Simulation summary

## MgCd5SeTe5 (P3m1), on the lattice of MgZn5SeTe5
SCAN0 results
computed Eg^dir: 2.778 eV

## ordered W0.5Mo0.5O3 (No. 156)
DFT (r2SCAN) results
a: 5.410 Å
c-axis lattice parameter: 13.37 Å
mass per unit volume: 5.522 g/cm3
average nearest-neighbour interatomic distance: 1.780 Å